Simulation summary

Q³ α-cristobalite SiO2(101) surface (4.9 SiOH nm⁻²), band of the Si-O stretch of O bonded to Hf and Si (one mode per cell) at the reacting site before the step O-Hf(C5H5)(OH)2* + H2O → O-Hf(OH)3* + CpH (earlier: HfCp(NMe2)3 binds at O-H and loses NMe2 as HNMe2, then H2O replaces the grafted group's NMe2 with OH, releasing HNMe2 (twice)), 1.6 nm² cell
functional: r2SCAN+rVV10
remark: such values missed their lab check in r2SCAN+rVV10
harmonic vibrational wavenumber ν̃: 1058 cm-1
harmonic frequency with H replaced by D: 1061 cm-1